First-principles data

DD-PBE0 on HSE06 geometries run on HfZrO4 (Pc), C on O's site next to Si on Hf's site, polar orthorhombic phase, Hf and Zr in alternate (001) planes, charge +1, spin 1/2, on the O site with 2 Hf and 1 Zr at a mean 2.11 Å, about C1 symmetry finished: total carbon spin population = 0.74 electrons, total hafnium spin population = 0.01 electrons, total oxygen spin population = 0.21 electrons, total silicon spin population = 0.03 electrons, total zirconium spin population = 0.01 electrons
PBEsol on HSE06 geometries run on 4H-SiC (P63mc), F on C's site next to Sc on Si's site, 4H polytype, charge -1, spin 1/2, on the hexagonal site of Si and the quasi-cubic site of C, about Cs symmetry finished: total carbon spin population = 0.24 electrons, total fluorine spin population = 0.05 electrons, total scandium spin population = 0.19 electrons, total silicon spin population = 0.53 electrons
hybrid DFT (HSE06) run on C (Fd-3m), Pt substitutional, q = +1, S = 1/2, approximately C_3v symmetry finished: total carbon spin population = 0.77 electrons, total platinum spin population = 0.23 electrons